Simulation summary

With r2SCAN on r2SCAN+rVV10 geometries, we obtain for a vacuum-separated ZrO₂ (101) slab containing 6 cation planes and constructed from the non-centrosymmetric orthorhombic structure (space group Pca2_1) (polar axis c, bare) (remark: not checked against measurements) a parent-crystal ΔE vs. bulk monoclinic (P21/c) of 50.0 meV per cation.

With r2SCAN+rVV10, we obtain for a vacuum-separated HfO₂ (101) slab containing 5 cation planes and constructed from the non-centrosymmetric orthorhombic structure (space group Pca2_1) (polar axis c, bare) (remark: not checked against measurements) a parent-crystal ΔE vs. bulk monoclinic (P21/c) of 44.8 meV per cation.

Calculations on a free-standing (112) slab of tetragonal (P42/nmc) Hf₀.₅Zr₀.₅O₂ with 8 cation layers (indexed on a 3.6 × 3.6 × 5.2 Å cell, Hf and Zr in alternate planes, with 3 H2O taken up on each face per 37 Å² cell) with PBEsol on r2SCAN+rVV10 geometries (remark: not checked against measurements) yield a parent-crystal ΔE vs. bulk monoclinic (P21/c) of 106.6 meV per cation.